Calculated properties

We ran r²SCAN on GaSrF6 (Fm-3m) and found that its volume is 19.8 Å³/atom.

When PbO2 (P21/m) is calculated with r²SCAN+rVV10, the bulk modulus is 27 GPa. Experimentally, PbO2 (rutile type, P42/mnm) has a bulk modulus of 175 GPa.